DFT results

compound; space group; case; theory; remark; result
Zn₅SSe₂Te₂; I4mm; -; SCAN; doubtful: it includes the strain energy of another functional's geometry; E_f -0.38 eV per atom
MgCd3Te4; R3m; -; DFT (LDA); -; atomic volume 33.0 Å³/atom
Cr₆ZnSi; P4/mmm; -; PBEsol+SOC; doubtful; "average DOS within approximately ±0.2 eV of the Fermi level 0.505 states/eV per atom; largest local spin magnetic moment μ_spin 2.163 μ_B; largest single-atom μ_orb (magnitude) 0.013 μ_B"
K₂ScTlI₆; R3; -; PET-OMAD-S (machine-learned potential); -; E_f -1.33 eV per atom
GeNb₃C₃Sn; Pmm2; +1.5% isotropic strain within the (001) plane; rVV10; -; atomic volume 17.7 Å³/atom
RbCu₃SSe; P3m1; -; mBEEF; -; atomic volume 27.3 Å³/atom
Mg₇Se₂Te₅; R3m; -; DFT-HSE06; -; computed smallest direct gap 2.706 eV
Pt₂Si₃; P6₃/mmc; -; DFT-HSE06; -; computed VBM–CBM gap 0.00 eV
SrGa2S2Se2; Cccm; -; SevenNet-l3i5 (machine-learned potential); -; atomic volume 26.2 Å³/atom
NbMo₅PtIr; Pmm2; -; r²SCAN+SOC; -; average DOS within approximately ±0.2 eV of the Fermi level 1.109 states/eV per atom
Nb₄GePN₂; P6̄m2; -; r²SCAN-L; -; E_f -0.85 eV per atom
half-Heusler HfPtGe; -; +3.6% uniaxial deformation along [001], cell otherwise fixed; DFT-r2SCAN; -; minimum optical phonon frequency ω_min at the Γ point (imaginary modes negative) 152.9 1/cm